First-principles data

formula  space group  case  method  remark  E$_{vac}$ − E$_{CBM}$ [eV]  measured
calcium iodide(001) surface  Pnnm  13.7 Å film  PBEsol  -  2.51  -
Ge$_{3}$Sb$_{6}$Se$_{2}$STe$_{9}$  -  2D sheet  PBEsol  doubtful  4.76  -
BaSrO$_{2}$ (barium strontium oxide)  P4/mmm  (110) face, 5.4 Å film  PBE  -  1.22  -
Rb$_{2}$PtC$_{2}$ (rubidium platinum carbide)  P-3m1  (11-20) face, 8.2 Å film  PBE  -  1.92  -
Ga$_{2}$SeS  P3m1  2D sheet, 2 layers  r²SCAN+D3(BJ)  doubtful  3.95  -
ferroelectric orthorhombic zirconia(100) surface  -  13.1 Å film  PBEsol  -  3.70  ZrO2 (phase not stated): electron affinity 2.4 eV
m-hafnium oxide(001) surface  -  13.2 Å film  PBE  -  3.23  HfO2 (phase not stated): electron affinity 2.5 eV
scheelite-type yttrium orthovanadate(001) surface  I4$_{1}$/a  8.3 Å film  PBEsol  -  4.50  -
chalcopyrite cadmium germanium phosphide(110) surface  I-42d  4.0 Å film  PBE  -  4.35  CdGeP2 (chalcopyrite, I-42d): electron affinity 3.98 eV
zinc-blende AlAs  F-43m  (110) surface, 8.1 Å film  LDA  -  4.46  AlAs (F-43m): electron affinity 3.5 eV (approximate value)
SnSi$_{3}$ (tin silicide)  R3m  (11-20) face, 6.1 Å film, hydrogen-capped  PBE  -  3.38  -
Zn3STe2  I-4m2  (100) surface, 4.2 Å film  HSE06  -  3.03  -
AgAuS (silver gold sulfide)  Cmcm  (100) face, 8.9 Å film  HSE06@PBE  -  4.20  -
In$_{3}$GaSe$_{4}$ (indium gallium selenide)  Cm  2D sheet, 2 layers  HSE06@PBE  doubtful  4.21  -
BiSbSe$_{2}$Te  R3m  2D sheet, 2 layers  LDA  doubtful  4.67  -
indium monotelluride  R3m  2D sheet, 2 layers  PBEsol+D3(BJ)  -  4.13  -
wurtzite gallium phosphide(10-10) surface  P6$_{3}$mc  10.1 Å film  PBE  -  3.80  GaP (cubic, F-43m): electron affinity 4 eV
Zn$_{3}$Cd$_{2}$S$_{3}$Se$_{2}$(11-20) surface  R3m  6.0 Å film  LDA  -  4.03  -
SnZnPAs(010) surface  Cc  4.1 Å film  PBE  -  4.23  -
zinc blende gallium antimonide(110) surface  F-43m  8.8 Å film  PBE  -  4.02  electron affinity 4.06 eV (single crystal, (110) face, photoelectric threshold minus gap)
Mo$_{5}$Se$_{7}$Te$_{3}$  Cm  2D sheet, 2 layers  rev-vdW-DF2  doubtful  4.67  -
NbMoReS$_{6}$ (niobium molybdenum rhenium sulfide)  Cm  2D sheet, 2 layers  PBE  doubtful  4.60  -
Al$_{2}$BAs$_{3}$(11-20) surface  P3m1  5.7 Å film  PBEsol  -  4.44  -
CdHgS$_{2}$ (cadmium mercury sulfide)  Pca2$_{1}$  (100) face, 10.8 Å film  r²SCAN+D3(BJ)  -  4.57  -